Computed values

[PBEsol] amorphous SiO2 with 4.1 OH/nm², band of the wag of CH2 bonded to C and Si (mixed with the rock of CH3 bonded to C; one mode per cell) at the reacting site after the step O-H* + Si(nPr)(OMe)3 → O-Si(nPr)(OMe)2* + MeOH, in-plane cell area of 1.5 nm² (remark: not checked against measurements; one small patch, and a learned potential made the glass; the product may have lower forms): IIR per cell (E ⊥ surface) = 2.9 km/mol
[r²SCAN+rVV10] Si(100)-(2×1), with one NH2 and one H on each dimer, and every NH2 on the same side of the row, band of the bend of SiH bonded to three Si (2 modes per cell) at the reacting site before the step N-H* + SiMe3(NMe2) → N-SiMe3* + HNMe2, 1.2 nm² cell (remark: not checked against measurements; this method's intensities are noisy on Si and Ge, and weak ones by twofold or more): IIR per cell (E ⊥ surface) = 0.3 km/mol